formula, system, functional, remark, result
rock salt Al0.67Sc0.33N with As on 8.33% of the anion sites, "stress-free, one quasi-random Al32Sc16N44As4 cell", HSE06 on r2SCAN+rVV10 geometries, the same calculation in r2SCAN+rVV10 missed its lab check, energy above the wurtzite phase 250.5 meV per formula unit
a Si vacancy near the interface of SiO2 on 4H-SiC(1-100), "1.0 Å into the 4H-SiC from interface 1, at a site bonded to 3 C + 1 O", HSE06 hybrid DFT, one site in one model; the defect moves or rebonds away from this site; includes a wider rearrangement of the stack; not converged with the cell's size; this method missed its lab check, effective Hubbard correlation energy U of the defect at charge +2 0.86 eV
the reaction CH3CH2OH* → CH3CH2O* + H* on Ru(0001) precovered with 9.8 O per nm², 1.02 nm² cell, harmonic transition-state theory on r2SCAN+rVV10//rev-vdW-DF2, the same calculation in rev-vdW-DF2 missed its lab check on clean surfaces' barriers; any barrier to entering the layer is left out, "log10 of the probability of reaction per impinging gas molecule at 300 °C, provided the layer does not block it -1.8"
OH⁻ attack on the Ge-O bond of GeH3-OH in water, "microsolvated by 3 extra waters, 1 mol/L etchant, associative route", ωB97M-V/C-PCM//B3LYP-D4, this method missed its lab check, Gibbs free energy of activation ΔG‡ at 25 °C for the greatest climb from the reactants or any previously reached minimum 32.2 kJ mol⁻¹; log10 of the Eyring rate constant per bond (s⁻¹) at 25 °C and 1 M etchant 7.2
amorphous In-Ga-Zn oxide (In:Ga:Zn = 1:2:1), "Ga atom (bonded to 4 O; 3.97 Å from the defect) at interstitial H (charge -1; as H on metal; nearest metals Ga at 1.7 Å, In at 2.1 Å, Zn at 3.5 Å, Ga at 3.6 Å and Ga at 3.8 Å)", LAK on r2SCAN geometries, such values missed their lab check; a learned potential made the glass; usually not the lowest form at this charge; includes a lasting rearrangement of the glass, ⁷¹Ga quadrupole coupling C_Q (eQV_zz/h) -11.3 MHz
Cr-doped rocksalt GaN with 16.7% of the cation sites substituted, "no applied stress, one SQS realization with cell contents Ga40Cr8N48", DFT-LDA, the same calculation in HSE06 missed its lab check; an electronic state is unsure, theoretical VBM–CBM gap (counting any defect levels) 0.0 eV
2H-molybdenum ditelluride, N at an interstitial site, r2SCAN+rVV10 with HSE06 band edges, not converged with the cell's size; a lower state may be missing, (0/−) acceptor level above the valence band 0.97 eV; (0/−) acceptor level below the conduction band 0.22 eV
ferroelectric orthorhombic hafnia, "substitutional W on the Hf site, charge -2, spin 1, about C1 symmetry, nucleus: Hf with 7 O at 2.08 to 2.27 Å, 3.78 Å from the atom with the most spin", HSE06 hybrid DFT, hardly checked against measurements for such a metal; this charge is never the stable one; the electron may be partly the host's own; the isotropic part lacks core polarization, smallest-magnitude principal value of the ¹⁷⁷Hf hyperfine tensor 5.16 MHz; ¹⁷⁷Hf principal hyperfine coupling constant (middle by magnitude) 5.31 MHz; ¹⁷⁷Hf principal hyperfine coupling constant (largest in magnitude) 6.39 MHz
bare (111) face of Cu2O, "Si atom (in Cl4Si2; bonded to 2 Cl and Si, and to O of the surface; one of 2 alike) of reacted Si2Cl6 (split into Cl4Si2 (on Cu and O) and 2 × Cl (on Cu)), θ = 0.81 nm⁻²", r2SCAN on r2SCAN+rVV10 geometries, "another termination may be more stable; the surface is metastable, as it has a lower form; other products may be lower", Q_Bader of Si (ground state) 2.13 e
gas-phase ion-pair formation e⁻ + AsMe2(SiMe3) → AsMe2⁻ + SiMe3⁺ + e⁻, -, r2SCAN-D4//ωB97X-D3(BJ), not checked against measurements, "Eth (thermochemical, 0 K) 8.37 eV"
"amorphous Si44O66 (SiOₓ, x = 1.5)", "reaction Si-O + HCl → Si-Cl + H-O of one molecule with one Si-O bond, pre-reaction complex, site: 1.63 Å Si–O bond selected for low product energy, Si coordinated by 4 O, leaving O by 2 Si, angle to the bond 153°", r2SCAN+rVV10, the glass is a bond-switching model, Bader charge on Si at the site of attack 3.27 e; Bader charge q(O) of the leaving atom -1.64 e; QTAIM charge of the molecule's Cl atom -0.40 e; transferred-H Bader charge 0.40 e
amorphous InZnO_x (In/Zn = 5/1), "O atom (bonded to 3 In and 1 Zn at 1.99 to 2.23 Å), pristine structure from quench run 3", r2SCAN with semicore states, such values missed their lab check; a learned potential made the glass, electric quadrupole coupling constant C_Q of the O-17 nucleus 1.85 MHz